Task: estimate the r2SCAN+rVV10//rev-vdW-DF2 result for the reaction W((CH3)3CN)(N(CH3)2)* → W((CH3)3CN)* + N(CH3)2* on Si-terminated tetragonal WSi2(112) (remark: the same calculation in rev-vdW-DF2 missed its lab check).
Answer: reaction barrier measured from the adsorbed reactant 0.63 eV

Task: estimate the PBEsol (partly with r2SCAN force constants) + T-matrix and Boltzmann transport result for Ta on Ga's site in zinc-blende GaAs (space group F-43m) (neutral, 2 unpaired electrons, 1e20 defects/cm³) (remark: the same calculation in r2SCAN missed its lab check; leaves out scattering by the defect's spin or reorientation; from a small supercell, whose images affect the defect strongly).
Answer: 300 K lattice thermal conductivity with phonon MFPs boundary-limited to 20 nm 4.87 W m-1 K-1, 300 K lattice thermal conductivity with phonon MFPs boundary-limited to 100 nm 9.01 W m-1 K-1 and 300 K lattice thermal conductivity with phonon MFPs boundary-limited to 1000 nm 14.8 W m-1 K-1

Q: What does HSE06-D3//r2SCAN+rVV10 give for SF6 adsorbed on silicon (100)-(2×1) terminated with one H per dimer atom (molecularly adsorbed at 0.85 per nm²) (remark: not checked against measurements; at best metastable, as a reacted form is lower in r2SCAN+rVV10)?
A: The adsorption energy, negative when adsorption is favourable is -0.23 eV.

Task: estimate the r2SCAN with HSE06 band edges + a polaron self-interaction correction result for Al_Sc in cubic scandium(III) oxide (8a site, 6-fold coordinated by O, average neighbour distance 2.12 Å, at the chemical potentials giving the lowest formation energy, μ_Al = -6.63 eV and μ_Sc = -8.01 eV referenced to the elements) (remark: not checked against measurements).
Answer: formation energy in the +1 charge state with the Fermi level at the valence band maximum -0.03 eV